Within r²SCAN, an O atom (bonded to 2 Ga and 1 Zn at 1.86 to 1.90 Å) in InGaZnO4 in a low-density amorphous state at 5.53 g/cm³ (defect-free, quenched sample 6) (remark: such values missed their lab check; a learned potential made the glass) is found to have a quadrupole coupling C_Q of ¹⁷O of 4.76 MHz and a field-gradient asymmetry η of 0.66.